Relaxed structures from a DFT study of one Ga atom on free-standing monolayer 1H-MoSe2 with a vacancy of one Mo and three of its Se neighbours (cut from the upper face)

They can include metastable forms and reference structures, such as a clean host or a free molecule. Learned potentials proposed many of the starting structures, and made any amorphous part.

A slab (GaMo26Se51, net moment 1 μB), relaxed in r2SCAN+rVV10:
78
Lattice="14.8664 8.5831 0 -14.8664 8.5831 0 0 0 17" pbc="T T F"
Se -9.872 7.637 6.432
Se -3.356 13.337 6.431
Se 3.321 13.303 6.415
Se -0.019 13.393 6.42
Se -3.302 1.948 6.496
Se 3.185 1.939 6.49
Se -4.97 4.777 6.529
Se 1.576 4.755 6.525
Se 4.9 4.768 6.526
Se 8.216 4.778 6.515
Se -6.614 7.642 6.52
Se -3.315 7.636 6.54
Se 3.25 7.634 6.539
Se 6.56 7.63 6.522
Se -13.248 7.693 6.483
Se 9.875 7.678 6.485
Se -8.305 10.502 6.508
Se -4.989 10.488 6.518
Se -1.671 10.507 6.537
Se 1.6 10.499 6.528
Se 4.921 10.474 6.517
Se 8.234 10.489 6.526
Se 6.616 13.337 6.491
Se -1.659 4.726 6.553
Se -0.039 7.616 6.566
Se 13.458 7.866 7.019
Mo -11.556 8.496 8.021
Mo -1.752 14.318 8.024
Mo 1.738 14.363 7.978
Mo 9.905 5.753 8.14
Mo 11.471 8.632 8.135
Mo 4.934 14.307 8.106
Mo -1.715 2.824 8.215
Mo 4.896 2.84 8.159
Mo 1.595 2.886 8.209
Mo -6.632 5.731 8.172
Mo -3.325 5.726 8.193
Mo -0.036 5.686 8.216
Mo 3.247 5.718 8.186
Mo 6.561 5.725 8.177
Mo -8.291 8.59 8.162
Mo -4.976 8.593 8.189
Mo -1.681 8.604 8.206
Mo 1.612 8.6 8.204
Mo 4.915 8.582 8.188
Mo 8.217 8.577 8.183
Mo -6.644 11.446 8.168
Mo 6.574 11.445 8.166
Mo 9.885 11.449 8.184
Mo -3.343 11.473 8.168
Mo -0.025 11.524 8.158
Mo 3.271 11.462 8.16
Se -0.013 1.379 9.17
Se 0.002 13.629 9.705
Se 4.909 4.742 9.825
Se -4.992 4.775 9.838
Se 8.248 4.786 9.806
Se -9.977 7.591 9.788
Se -6.645 7.64 9.831
Se 6.568 7.624 9.844
Se 9.905 7.625 9.826
Se -11.656 10.352 9.784
Se -8.309 10.498 9.822
Se -4.984 10.515 9.833
Se 4.913 10.507 9.828
Se 8.22 10.496 9.832
Se -1.668 10.562 9.827
Se 1.603 10.551 9.827
Se -3.297 13.424 9.794
Se 3.262 13.427 9.771
Se 6.561 13.362 9.804
Se -1.701 4.7 9.86
Se 1.628 4.72 9.873
Se -3.33 7.64 9.858
Se -0.036 7.629 9.86
Se 3.264 7.631 9.851
Se 11.531 10.44 9.864
Ga -12.777 7.532 10.585

A slab (GaMo26Se51, net moment 1 μB), relaxed in r2SCAN+rVV10:
78
Lattice="14.8664 8.5831 0 -14.8664 8.5831 0 0 0 17" pbc="T T F"
Se 9.868 7.623 6.436
Se -3.328 13.288 6.417
Se 3.355 13.323 6.435
Se 0.017 13.382 6.424
Se -3.189 1.926 6.494
Se 3.299 1.935 6.499
Se -1.579 4.742 6.53
Se -8.218 4.764 6.52
Se -4.903 4.755 6.532
Se 4.966 4.764 6.534
Se -6.563 7.617 6.528
Se -3.253 7.621 6.545
Se 3.311 7.624 6.546
Se 6.61 7.629 6.525
Se -9.877 7.664 6.489
Se 13.244 7.68 6.484
Se -8.238 10.476 6.531
Se -4.925 10.46 6.522
Se -1.602 10.487 6.533
Se 1.667 10.494 6.542
Se 4.986 10.474 6.524
Se 8.302 10.489 6.513
Se -6.621 13.324 6.496
Se 1.656 4.714 6.558
Se 0.035 7.603 6.571
Se -13.458 7.852 7.015
Mo 11.553 8.482 8.025
Mo 1.752 14.306 8.026
Mo -1.745 14.351 7.978
Mo -9.907 5.74 8.145
Mo -11.475 8.618 8.138
Mo -4.938 14.294 8.111
Mo 1.713 2.809 8.218
Mo -1.599 2.872 8.212
Mo -6.564 5.712 8.182
Mo -3.25 5.705 8.191
Mo 0.032 5.673 8.221
Mo 3.321 5.713 8.198
Mo 6.628 5.717 8.177
Mo -8.22 8.564 8.188
Mo -4.918 8.568 8.194
Mo -1.615 8.587 8.209
Mo 1.678 8.591 8.212
Mo 4.972 8.579 8.195
Mo 8.287 8.576 8.166
Mo -9.889 11.436 8.189
Mo -6.578 11.431 8.171
Mo -3.274 11.449 8.164
Mo 6.641 11.433 8.174
Mo 9.967 11.41 8.164
Mo 0.021 11.513 8.162
Mo 3.34 11.46 8.173
Se 0.01 1.365 9.172
Se -0.006 13.622 9.706
Se -4.912 4.728 9.83
Se -8.251 4.773 9.811
Se 4.988 4.761 9.843
Se -9.908 7.612 9.83
Se -6.571 7.611 9.849
Se 6.642 7.627 9.836
Se 9.974 7.578 9.792
Se 11.652 10.337 9.787
Se -8.223 10.482 9.837
Se -4.916 10.495 9.833
Se -1.606 10.54 9.832
Se 1.664 10.55 9.832
Se 4.98 10.502 9.839
Se 8.306 10.484 9.827
Se -6.565 13.349 9.809
Se -3.267 13.415 9.775
Se 3.295 13.411 9.798
Se -1.631 4.705 9.878
Se 1.697 4.686 9.864
Se -3.267 7.618 9.857
Se 0.032 7.616 9.866
Se 3.326 7.627 9.864
Se -11.535 10.426 9.869
Ga 12.785 7.495 10.583

A slab (GaMo26Se51, net moment 1 μB), relaxed in r2SCAN+rVV10:
78
Lattice="14.8664 8.5831 0 -14.8664 8.5831 0 0 0 17" pbc="T T F"
Ga 0.028 15.626 5.918
Se -3.37 13.294 7.625
Se 3.365 13.297 7.629
Se 0 13.376 7.62
Se -3.282 1.959 7.696
Se 3.28 1.958 7.7
Se -8.235 4.766 7.735
Se 8.23 4.765 7.733
Se -6.586 7.631 7.749
Se 6.582 7.631 7.748
Se -9.862 7.659 7.684
Se 9.855 7.658 7.679
Se -8.262 10.494 7.747
Se -4.961 10.468 7.742
Se -1.642 10.477 7.748
Se 1.641 10.476 7.748
Se 4.958 10.469 7.743
Se 8.259 10.495 7.745
Se -1.626 4.729 7.762
Se 1.624 4.726 7.765
Se -4.945 4.781 7.751
Se 4.942 4.78 7.753
Se -3.288 7.624 7.763
Se -0.001 7.595 7.787
Se 3.286 7.623 7.764
Se -13.342 7.785 8.044
Se 13.318 7.772 7.998
Mo -1.783 14.29 9.207
Mo 1.781 14.289 9.215
Mo 9.919 5.737 9.347
Mo -11.465 8.613 9.316
Mo 11.465 8.607 9.305
Mo -1.678 2.831 9.418
Mo 1.677 2.828 9.422
Mo -4.948 2.865 9.394
Mo 4.946 2.866 9.397
Mo -9.923 5.737 9.352
Mo -6.598 5.728 9.405
Mo -3.291 5.716 9.414
Mo -0.001 5.666 9.436
Mo 3.289 5.716 9.416
Mo 6.596 5.728 9.405
Mo -8.248 8.575 9.402
Mo -4.945 8.579 9.417
Mo -1.649 8.585 9.424
Mo 1.647 8.585 9.424
Mo 4.943 8.579 9.417
Mo 8.246 8.576 9.399
Mo -6.605 11.442 9.394
Mo 6.603 11.442 9.395
Mo -3.311 11.457 9.381
Mo 0 11.495 9.367
Mo 3.309 11.457 9.383
Se -0.004 1.33 10.289
Se -0.004 13.604 10.888
Se -8.281 4.781 11.033
Se 8.28 4.782 11.031
Se -9.938 7.611 11.038
Se 9.939 7.611 11.031
Se -1.634 10.544 11.041
Se 1.632 10.544 11.042
Se -3.281 13.416 11.008
Se 3.279 13.413 11.013
Se -1.666 4.684 11.081
Se 1.663 4.684 11.082
Se -4.953 4.761 11.062
Se 4.952 4.763 11.064
Se -6.605 7.63 11.071
Se -3.294 7.626 11.081
Se -0.001 7.61 11.079
Se 3.292 7.627 11.082
Se 6.605 7.63 11.07
Se -11.571 10.414 11.06
Se 11.571 10.408 11.053
Se -8.26 10.495 11.053
Se -4.944 10.506 11.057
Se 4.943 10.505 11.058
Se 8.26 10.495 11.051

A slab (GaMo26Se51, net moment 1 μB), relaxed in r2SCAN+rVV10:
78
Lattice="14.8664 8.5831 0 -14.8664 8.5831 0 0 0 17" pbc="T T F"
Se -13.203 7.736 6.777
Se -9.895 7.661 6.839
Se 9.894 7.662 6.84
Se 13.204 7.74 6.784
Se -0.001 13.337 6.822
Se -3.291 13.356 6.818
Se 3.29 13.354 6.817
Se -3.276 1.947 6.864
Se 3.273 1.946 6.864
Se -1.624 4.72 6.895
Se 1.622 4.72 6.895
Se -8.26 4.774 6.888
Se -4.958 4.777 6.899
Se 4.956 4.776 6.898
Se 8.259 4.775 6.888
Se -6.603 7.642 6.904
Se -3.296 7.623 6.912
Se -0.001 7.597 6.933
Se 3.294 7.622 6.912
Se 6.602 7.641 6.904
Se -8.258 10.497 6.894
Se -4.943 10.492 6.898
Se -1.643 10.481 6.903
Se 1.642 10.481 6.902
Se 4.942 10.491 6.898
Se 8.256 10.497 6.895
Mo 1.663 14.349 8.425
Mo -1.663 14.351 8.426
Mo -4.957 2.863 8.545
Mo 4.954 2.862 8.545
Mo -9.952 5.748 8.506
Mo 9.95 5.749 8.507
Mo -11.545 8.57 8.452
Mo 11.541 8.572 8.454
Mo -6.599 11.449 8.547
Mo 6.597 11.449 8.547
Mo -3.288 11.478 8.539
Mo 0 11.464 8.543
Mo 3.287 11.477 8.539
Mo -1.666 2.833 8.562
Mo 1.662 2.833 8.562
Mo -6.612 5.732 8.554
Mo -3.292 5.704 8.555
Mo -0.001 5.659 8.573
Mo 3.289 5.703 8.555
Mo 6.61 5.732 8.554
Mo -8.276 8.586 8.553
Mo -4.95 8.588 8.565
Mo -1.653 8.58 8.572
Mo 1.651 8.579 8.572
Mo 4.949 8.588 8.565
Mo 8.274 8.586 8.553
Ga 0.006 16.445 8.616
Se -0.002 1.452 9.785
Se 0 13.491 10.137
Se -1.665 4.681 10.223
Se 1.663 4.681 10.222
Se -8.299 4.79 10.183
Se -4.96 4.762 10.208
Se 4.958 4.761 10.207
Se 8.297 4.789 10.183
Se -9.984 7.618 10.181
Se -6.622 7.639 10.214
Se -3.303 7.617 10.222
Se -0.001 7.6 10.222
Se 3.301 7.616 10.222
Se 6.619 7.638 10.215
Se 9.981 7.618 10.182
Se -11.576 10.396 10.18
Se 11.572 10.398 10.181
Se -8.261 10.5 10.207
Se -4.936 10.518 10.206
Se -1.647 10.52 10.209
Se 1.646 10.52 10.209
Se 4.935 10.517 10.206
Se 8.258 10.501 10.208
Se -3.238 13.448 10.164
Se 3.237 13.447 10.164

A slab (GaMo26Se51, net moment 1 μB), relaxed in r2SCAN+rVV10:
78
Lattice="14.8664 8.5831 0 -14.8664 8.5831 0 0 0 17" pbc="T T F"
Se -3.314 1.955 6.843
Se 3.313 1.956 6.843
Se -9.868 7.666 6.834
Se 9.865 7.666 6.834
Se -3.301 13.325 6.808
Se -0.001 13.306 6.758
Se 3.299 13.325 6.809
Se -1.635 4.715 6.924
Se 1.634 4.716 6.924
Se -8.26 4.773 6.891
Se -4.955 4.776 6.91
Se 4.953 4.776 6.91
Se 8.257 4.773 6.891
Se -6.587 7.634 6.908
Se -3.288 7.614 6.925
Se -0.001 7.595 6.938
Se 3.286 7.615 6.925
Se 6.585 7.634 6.908
Se -8.245 10.502 6.901
Se -4.942 10.478 6.899
Se -1.639 10.47 6.909
Se 1.637 10.47 6.909
Se 4.94 10.479 6.899
Se 8.244 10.502 6.901
Se -13.269 7.758 6.987
Se 13.267 7.758 6.991
Ga 0.002 1.076 7.518
Mo -11.496 8.61 8.449
Mo 11.493 8.609 8.449
Mo -1.636 14.304 8.372
Mo 1.633 14.305 8.372
Mo -9.951 5.752 8.504
Mo 9.949 5.751 8.504
Mo -3.293 11.462 8.541
Mo -0.001 11.485 8.537
Mo 3.291 11.463 8.541
Mo -1.721 2.804 8.569
Mo 1.72 2.807 8.569
Mo -6.612 5.728 8.561
Mo -3.295 5.701 8.578
Mo -0.001 5.667 8.586
Mo 3.294 5.702 8.578
Mo 6.61 5.728 8.561
Mo -8.253 8.583 8.554
Mo -4.943 8.584 8.574
Mo -1.646 8.576 8.583
Mo 1.644 8.576 8.584
Mo 4.941 8.584 8.574
Mo 8.251 8.582 8.555
Mo -9.902 11.444 8.556
Mo -6.586 11.447 8.551
Mo 6.584 11.447 8.551
Mo 9.901 11.444 8.555
Se 0 1.541 10.016
Se -3.224 13.442 10.132
Se 3.222 13.442 10.132
Se -0.001 13.566 10.109
Se -1.652 4.696 10.241
Se 1.65 4.698 10.242
Se -4.965 4.759 10.223
Se 4.963 4.759 10.223
Se -9.96 7.625 10.178
Se -6.612 7.632 10.223
Se -3.298 7.617 10.237
Se -0.001 7.6 10.237
Se 3.296 7.618 10.237
Se 6.61 7.632 10.223
Se 9.957 7.624 10.179
Se -11.547 10.401 10.218
Se 11.546 10.4 10.218
Se -8.242 10.497 10.209
Se -4.93 10.512 10.216
Se -1.639 10.527 10.208
Se 1.637 10.527 10.208
Se 4.928 10.512 10.216
Se 8.24 10.497 10.209
Se -6.56 13.373 10.185
Se 6.558 13.373 10.185

A slab (GaMo26Se51, net moment 1 μB), relaxed in r2SCAN+rVV10:
78
Lattice="14.8664 8.5831 0 -14.8664 8.5831 0 0 0 17" pbc="T T F"
Se -13.061 7.567 6.655
Se 13.058 7.565 6.65
Se -3.339 1.933 6.899
Se 3.337 1.934 6.898
Se -1.685 4.811 6.946
Se 1.682 4.812 6.945
Se -9.836 7.631 6.903
Se 9.836 7.632 6.904
Se -3.331 13.305 6.892
Se -0.001 13.292 6.869
Se 3.328 13.305 6.893
Se -8.233 4.76 7.001
Se -4.955 4.779 7.032
Se 4.953 4.779 7.031
Se 8.231 4.761 7
Se -6.595 7.636 7.026
Se -0.001 7.634 7.031
Se 6.593 7.636 7.026
Se -3.316 7.654 7.027
Se 3.314 7.654 7.027
Se -8.263 10.505 7.012
Se -4.967 10.487 7.021
Se -1.653 10.48 6.998
Se 1.651 10.48 6.998
Se 4.965 10.487 7.022
Se 8.261 10.505 7.012
Se -0.001 1.584 7.629
Mo -11.559 8.527 8.43
Mo 11.561 8.529 8.431
Mo -1.685 14.332 8.445
Mo 1.682 14.332 8.446
Ga -0.007 16.391 8.4
Mo -1.735 2.945 8.564
Mo 1.732 2.947 8.563
Mo -0.001 5.676 8.646
Mo 9.939 5.737 8.591
Mo -3.296 11.471 8.645
Mo -0.001 11.464 8.626
Mo 3.294 11.471 8.645
Mo 4.925 14.32 8.591
Mo -6.611 5.729 8.68
Mo -3.294 5.747 8.681
Mo 3.292 5.747 8.681
Mo 6.609 5.729 8.68
Mo -8.277 8.584 8.656
Mo -4.961 8.597 8.694
Mo -1.662 8.597 8.68
Mo 1.66 8.597 8.68
Mo 4.959 8.597 8.694
Mo 8.276 8.584 8.656
Mo -9.936 11.424 8.654
Mo 9.934 11.423 8.654
Mo -6.612 11.45 8.674
Mo 6.61 11.45 8.674
Se -10.033 7.633 10.233
Se 10.033 7.633 10.232
Se -11.707 10.335 10.218
Se 11.705 10.335 10.22
Se -3.225 13.461 10.236
Se -0.002 13.527 10.173
Se 3.223 13.461 10.237
Se -4.943 4.749 10.321
Se -1.645 4.727 10.318
Se 1.643 4.728 10.318
Se 4.941 4.749 10.321
Se -8.307 4.796 10.302
Se 8.305 4.797 10.302
Se -6.637 7.64 10.337
Se -3.306 7.645 10.35
Se -0.001 7.605 10.309
Se 3.304 7.645 10.35
Se 6.636 7.64 10.337
Se -8.287 10.489 10.32
Se -4.94 10.53 10.331
Se -1.641 10.539 10.313
Se 1.638 10.539 10.313
Se 4.938 10.531 10.331
Se 8.285 10.488 10.321

A slab (GaMo26Se51, net moment 1 μB), relaxed in r2SCAN+rVV10:
78
Lattice="14.8664 8.5831 0 -14.8664 8.5831 0 0 0 17" pbc="T T F"
Se -0.106 1.879 6.77
Se 3.306 1.921 6.83
Se -1.697 4.773 6.845
Se 1.647 4.763 6.822
Se -9.933 7.644 6.827
Se 3.276 13.325 6.848
Se 1.547 16.153 6.8
Se -4.971 4.771 6.902
Se 4.96 4.77 6.91
Se 8.279 4.789 6.941
Se -6.625 7.644 6.907
Se -3.327 7.631 6.911
Se -0.014 7.632 6.894
Se 3.302 7.623 6.905
Se 6.61 7.631 6.92
Se 9.96 7.634 6.903
Se -8.266 10.507 6.911
Se -4.964 10.505 6.919
Se -1.668 10.489 6.905
Se 1.64 10.49 6.902
Se 4.94 10.485 6.913
Se 8.244 10.492 6.907
Se 11.538 10.45 6.871
Se -3.286 13.404 6.902
Se -0.058 13.358 6.871
Se 6.591 13.354 6.898
Mo 1.595 2.857 8.43
Mo -11.608 8.559 8.435
Mo -1.654 2.89 8.457
Mo -0.012 5.681 8.511
Mo 3.274 5.697 8.546
Mo -8.307 8.585 8.548
Mo 1.661 14.293 8.462
Mo 4.902 14.331 8.517
Ga 0.601 0.388 8.617
Mo -4.964 2.865 8.553
Mo 4.928 2.856 8.551
Mo -6.625 5.732 8.556
Mo -3.307 5.711 8.56
Mo 6.602 5.729 8.58
Mo 9.958 5.759 8.58
Mo -4.973 8.59 8.572
Mo -1.668 8.579 8.561
Mo 1.644 8.577 8.554
Mo 4.947 8.58 8.573
Mo 8.275 8.586 8.564
Mo 11.577 8.611 8.569
Mo -0.01 11.445 8.552
Mo 6.589 11.447 8.563
Mo -6.614 11.45 8.58
Mo -3.303 11.468 8.562
Mo 3.285 11.46 8.562
Mo -1.629 14.309 8.568
Se 13.605 7.858 9.791
Se 3.169 1.846 10.144
Se -3.219 1.948 10.185
Se -1.613 4.716 10.187
Se 1.591 4.67 10.17
Se -8.306 4.796 10.193
Se -4.972 4.767 10.216
Se 4.923 4.754 10.217
Se 8.277 4.788 10.23
Se -10.039 7.645 10.173
Se -6.651 7.638 10.214
Se -3.314 7.617 10.221
Se -0.008 7.59 10.189
Se 3.281 7.603 10.213
Se 6.612 7.639 10.23
Se 9.975 7.689 10.23
Se -8.298 10.485 10.217
Se -4.954 10.502 10.229
Se -1.654 10.494 10.214
Se 1.634 10.488 10.215
Se 4.933 10.501 10.223
Se 8.257 10.502 10.216
Se -3.231 13.388 10.229
Se 0.065 13.407 10.19
Se 3.268 13.421 10.191

A slab (GaMo26Se51, net moment 1 μB), relaxed in r2SCAN+rVV10:
78
Lattice="14.8664 8.5831 0 -14.8664 8.5831 0 0 0 17" pbc="T T F"
Ga -0.011 2.398 6.383
Se -0.001 13.299 7.123
Se -9.889 7.637 7.196
Se 9.886 7.635 7.193
Se -4.963 10.458 7.246
Se 4.962 10.458 7.246
Se -6.619 13.329 7.243
Se -3.314 13.301 7.166
Se 3.312 13.303 7.167
Se 6.617 13.33 7.244
Se -3.194 1.924 7.264
Se 3.196 1.924 7.263
Se -4.941 4.745 7.261
Se -1.6 4.734 7.282
Se 1.599 4.733 7.283
Se 4.94 4.745 7.261
Se -6.597 7.612 7.258
Se -3.291 7.606 7.279
Se 0 7.6 7.3
Se 3.29 7.606 7.279
Se 6.595 7.612 7.257
Se -8.287 10.473 7.261
Se -1.643 10.459 7.265
Se 1.642 10.46 7.266
Se 8.287 10.474 7.261
Se -13.398 7.798 7.601
Se 13.39 7.792 7.586
Mo -1.651 14.263 8.736
Mo 1.649 14.264 8.737
Mo -11.491 8.548 8.844
Mo 11.489 8.543 8.84
Mo -4.922 2.843 8.917
Mo 4.922 2.843 8.918
Mo -6.6 5.703 8.91
Mo -3.296 5.691 8.928
Mo 3.295 5.691 8.927
Mo 6.599 5.703 8.909
Mo -8.263 8.552 8.912
Mo -4.954 8.567 8.923
Mo -1.649 8.569 8.941
Mo 1.647 8.569 8.941
Mo 4.953 8.567 8.922
Mo 8.262 8.552 8.911
Mo -6.611 11.42 8.9
Mo -3.311 11.434 8.894
Mo 3.31 11.434 8.894
Mo 6.61 11.42 8.901
Mo -0.001 11.473 8.895
Mo -4.93 14.305 8.865
Mo 4.928 14.306 8.866
Mo 1.578 2.849 8.986
Mo -1.577 2.852 8.988
Mo -0.001 5.692 8.966
Se -0.002 1.518 10.266
Se -6.579 13.341 10.537
Se 6.577 13.341 10.538
Se -3.243 13.398 10.494
Se 3.24 13.399 10.494
Se -0.002 13.545 10.487
Se -4.956 4.737 10.576
Se -1.667 4.72 10.617
Se 1.666 4.718 10.615
Se 4.955 4.738 10.576
Se -9.94 7.583 10.564
Se -6.612 7.608 10.574
Se -3.309 7.609 10.588
Se 0 7.625 10.611
Se 3.308 7.609 10.588
Se 6.611 7.608 10.574
Se 9.94 7.582 10.562
Se -11.598 10.381 10.573
Se 11.598 10.378 10.569
Se -8.272 10.472 10.559
Se -4.953 10.489 10.567
Se -1.647 10.519 10.563
Se 1.646 10.519 10.563
Se 4.952 10.489 10.567
Se 8.272 10.472 10.558
